Simulation summary

HfW2O8 (P213) was studied in r2SCAN meta-GGA, where its magnetic moment per atom equals 0.00 Bohr magnetons per atom.
Pd3ZnAl2 (Pmma) was studied in r2SCAN meta-GGA, where its magnetic moment per atom equals 0.00 Bohr magnetons per atom.